Within DFT-PBEsol, CuIn₂AsTe₂ (No. 22) (remark: doubtful: it relaxed to a cell whose proportions differ from the given one's by over 8%) is found to have a calculated band gap of 0.0 eV.
The (100) surface of BaMg2As2 (I4/mmm) (17.2 Å film) was studied in HISS+SOC, where its calculated band gap equals 1.1 eV.
Within DFT-HSE06, MnFe₂PdNi₂(110) (No. 123) (3.7 Å film) is found to have a calculated band gap of 0.0 eV.
Sc₂SiSe(112̄0) (No. 166) (3.8 Å film) was studied in HSE12s, where its calculated band gap equals 0.9 eV.
A (101̄1)-oriented surface of geikielite (magnesium titanate) (No. 148) (12.5 Å film) was studied in DFT-HSE06, where its calculated band gap equals 5.2 eV. As measured, bulk MgTiO3 (geikielite, R-3) has a band gap of 3.7 eV.
Within BEEF-vdW, NiSe4S2F2 (Cm) is found to have a calculated band gap of 0.6 eV.
Within r²SCAN+D3(BJ), a two-dimensional crystal of W₂Mo₃S₆Se₄ (No. 8) (1 layer) is found to have a calculated band gap of 1.7 eV.
RbSrSb(100) (No. 129) (5.6 Å film) was studied in DFT-HSE06, where its calculated band gap equals 1.1 eV.